Q: What does DFT (r2SCAN) give for Cu2RuO5 in Cc?
A: The theoretical density is 6.25 g/cc, the E_compound − E_competing phases is 59 meV per atom and the cohesive energy per atom is 4.33 eV atom⁻¹.

Q: What does r2SCAN+rVV10 give for B6 Sb1 in R-3m, rhombohedral?
A: The V/N is 10.3 Å^3/atom.